Crystal; Space group; Case; experiment; Functional; Result
MgHg5Se4Te2; P3m1; (0001) biaxial strain, ε = -1%; -; PET-MAD-S 1.6 (machine-learned potential); volume 31 Å³/atom
Ti2CoAl3; P4/mmm; -; -; PBEsol; formation energy -0.5 eV/atom
RbB2NbO6; R-3; -; RbB2NbO6 (phase not stated): refractive index = 1.777 (at 589 nm, middle principal value); r2SCAN; "lowest optical phonon at the zone centre (negative if imaginary) 46.72 cm⁻¹; mean electronic relative permittivity 3.429; long-wavelength refractive index (mean over directions) 1.852; birefringence (extraordinary less ordinary index) -0.316"
Ca2NiP; Amm2; -; -; SevenNet-0 (machine-learned potential); lowest optical phonon at the zone centre (negative if imaginary) 131.6 cm⁻¹
Nb2WAl; P4/mmm; -; -; HSE06; volume 17 Å³/atom
Ni5ZnSe; P4/mmm; -; -; TM; volume 12 Å³/atom
CrCl3; R-3c; -; -; PBEsol; lowest optical phonon at the zone centre (negative if imaginary) 116.4 cm⁻¹
pyrite-type GeN2; Pa-3; at 5 GPa; -; LDA; calculated smallest direct gap 3.163 eV